With GGA-PBEsol, we obtain for Co3Ni3Sb2 in P4mm (uniaxial strain ε = +0.5% along [100]) a lattice parameter c of 7.302 Å, a D_calc of 10.08 g/cm³, a nearest-neighbor distance averaged over all atoms of 2.573 Å, a shortest center-to-vertex distance in the Co coordination polyhedron of 2.560 Å, a first-shell Co bond distance (max.) of 2.601 Å and a ⟨ε_⊥⟩ of -0.160 %.